SrFeF₆ (R-3m); r2SCAN; spin wave stiffness D 187 meV Å²; exchange stiffness constant Aex 3.0 pJ/m
YCo₃GeB (P6/mmm); r2SCAN + SOC; orbital contribution to the Co magnetic moment with spins oriented along the a axis 0.008 Bohr magnetons
V₁₂IrPt₃ (Pmmm); r2SCAN; Ir-site Vzz 0.25 ×10²¹ V/m²; electric field gradient asymmetry η at the iridium nucleus 0.41; size of the Ir NMR quadrupolar coupling CQ 4.96 MHz; Ir NQR frequency ν_NQR (highest line) 2.55 MHz
Co3Ni (Cmmm); r2SCAN + SOC; magneto-crystalline anisotropy energy density K_MCA 0.21 MJ/m³; magnetocrystalline anisotropy energy 0.014 meV per magnetic atom; magnetocrystalline anisotropy field μ₀H_A 0.30 T; κ (magnetic hardness) 0.30; upper limit of the energy product 337 kJ/m³